Simulation summary

[r2SCAN] Ta2Ir5RuGe4 [I4/mmm], +2.4% (001) biaxial strain, out-of-plane dimension fixed: mean NN distance = 2.658 Å, shortest center-to-vertex distance in the Ir coordination polyhedron = 2.590 Å, distance from Ir to its farthest first-shell neighbor = 3.138 Å
[G0W0+BSE] Li6PO5I [F-43m]: E_b (lowest direct exciton) = 0.755 eV, photon energy of the first optically allowed exciton resonance = 7.674 eV, n at 589 nm including e–h interaction = 1.761
[EAM (force field)] Pt5Ni4Ag [P4/mmm]: minimum optical phonon frequency ω_min at the Γ point (imaginary modes negative) = 35.22 1/cm
[PET-OMat-S (machine-learned potential)] Ba4PtLi [C2/m]: G_H = 4.31 GPa, VRH Young's modulus = 11.13 GPa, Voigt-Reuss-Hill Poisson ratio ν_VRH = 0.290, polycrystalline P-wave velocity = 1.897 km/s, polycrystalline shear wave velocity = 1.031 km/s, Debye temperature derived from elastic moduli = 92.20 K
[PBEsol] monoclinic Ag2CO3, +2% strain applied along the [001] axis (remark: doubtful: it relaxed to a cell whose proportions differ from the given one's by over 8%): effective mass of electrons = 0.79 m0
[LDA] GaAlSb2 [Pmm2] (remark: doubtful: it includes the strain energy of another functional's geometry): ΔH_f = -0.14 eV atom⁻¹
[TM] SnC2O4 [C2/c], -0.5% biaxial strain in the (001) plane: computed energy band gap = 2.52 eV
[rVV10] 1T-PtS2 [P-3m1], +1% biaxial strain in the (10-10) plane (remark: doubtful): effective mass of electrons = 0.27 m0